Crystal  System  Theory  Remark  Migration energy for exchange with a neighbouring W vacancy [eV]  Vacancy-hop activation energy relative to W self-diffusion (migration barrier difference minus binding energy) [eV]
W-site Li in amorphous W2C  mean value over the sites sampled  PBEsol on r2SCAN geometries  not checked against measurements; a learned potential made the glass; only 1 site gave a value; sites were chosen for an easy hop of the host's atom  0.21  0.35